## GaAlSb2 (space group I-42d), (110) surface, 17.4 Å film
MS0 results
remark: doubtful: it includes the strain energy of another functional's geometry
surface energy: 0.66 J/m²

## Rb₂LiCrI₆ (space group P-3m1), (10-10) slab, 6.8 Å film
DFT (r2SCAN) results
surface energy: 0.08 J/m²

## YPd₇Si₂ (space group I4/mmm), (1 0 0) slab, 8.0 Å film
DFT (r2SCAN) results
surface energy: 1.57 J/m²

## BaPd₂SnSb (space group P2₁/m), (0 1 0) slab, 9.3 Å film
DFT (r2SCAN) results
surface energy: 0.77 J/m²

## Zr₄AuGa (space group P4/mcc), (1 0 1) slab, 8.4 Å film
hybrid DFT (HSE06) results
remark: doubtful: it includes the strain energy of another functional's geometry
surface energy: 1.64 J/m²

## MgScGa (space group P-62m), (10-10) slab, 18.1 Å film
DFT-PBEsol results
surface energy: 1.49 J/m²

## MgCu₂Se₂ (space group R-3m), (11-20) slab, 15.7 Å film
DFT-PBEsol results
surface energy: 0.53 J/m²

## BaSrNCl (space group R3m), (11-20) slab, 15.7 Å film
DFT (r2SCAN) results
surface energy: 0.62 J/m²

## Rh2O3 (space group Pbcn), (010) surface, 5.2 Å film
vdW-DF2 results
remark: doubtful: it includes the strain energy of another functional's geometry
surface energy: 1.57 J/m²

## Cu3Sn (space group P63/mmc), (11-20) surface, 11.0 Å film
DFT (r2SCAN) results
surface energy: 1.11 J/m²

## LaBiO₄ (space group C2/c), (0 0 1) slab, 8.3 Å film
DFT (LDA) results
remark: doubtful: it includes the strain energy of another functional's geometry
surface energy: 1.12 J/m²

## FeZn (space group P4/mmm), (1 0 1) slab, 10.5 Å film
HISS results
remark: doubtful: it includes the strain energy of another functional's geometry
surface energy: 1.42 J/m²

## orthorhombic nickel germanide (space group Pnma), (1 1 0) slab, 7.2 Å film
optB86b-vdW results
remark: doubtful: it includes the strain energy of another functional's geometry
surface energy: 1.86 J/m²

## Ta₂TiSiC₄ (space group P3m1), (11-20) slab, 8.2 Å film
hybrid DFT (HSE06) results
remark: doubtful: it includes the strain energy of another functional's geometry
surface energy: 2.05 J/m²

## HfZr5Ru4 (space group P4/mmm), (110) surface, 4.6 Å film
DFT (r2SCAN) results
surface energy: 1.89 J/m²

## Co₃Cu (space group R-3m), (11-20) slab, 4.9 Å film
DFT (r2SCAN) results
surface energy: 2.39 J/m²

## KAuCl₂ (space group P6₃/mmc), (11-20) slab, 5.0 Å film
DFT-PBEsol results
surface energy: 0.09 J/m²

## calcium diselenite (CaSe₂O₅) (space group C2/c), (0 0 1) slab, 5.4 Å film
DFT (r2SCAN) results
surface energy: 0.26 J/m²

## Cs2PoI6 (space group Fm-3m), (111) surface, 6.8 Å film
r²SCAN+rVV10 results
surface energy: 0.13 J/m²

## KNa₂P (space group Fm-3m), (1 1 0) slab, 12.7 Å film
LAK results
remark: doubtful: it includes the strain energy of another functional's geometry
surface energy: 0.47 J/m²

## YAgS₂ (space group C2/m), (1 0 0) slab, 13.0 Å film
DFT-PBEsol results
surface energy: 0.38 J/m²

## SrCuGe (space group P-6m2), (11-20) slab, 12.5 Å film
PET-MAD-S 1.6 (machine-learned potential) results
surface energy: 0.97 J/m²

## Zr₂RuGa₃ (space group P6₃/mmc), (10-10) slab, 13.5 Å film
r²SCAN+SOC results
remark: doubtful: it includes the strain energy of another functional's geometry
surface energy: 1.58 J/m²

## Hf4O (space group Fdd2), (010) surface, 13.9 Å film
HISS results
remark: doubtful: it includes the strain energy of another functional's geometry
surface energy: 2.82 J/m²